Within r²SCAN+rVV10, YPTeSe3 (No. 2) is found to have a bulk modulus of 26 GPa.

MnFe2CoP2 (No. 26) was studied in r²SCAN, where its net magnetic moment equals 1.03 μB per atom.

K2Zn3AcF12 (R-3m) was studied in r²SCAN, where its net spin moment (with spin-orbit coupling) equals 1.00 μB per formula unit.

Within r²SCAN, Zn4B6O12S (No. 217) is found to have a nearest neighbours (B–O) of 1.48 Å, a nearest neighbours (Zn–O) of 1.96 Å and a nearest neighbours (Zn–S) of 2.26 Å.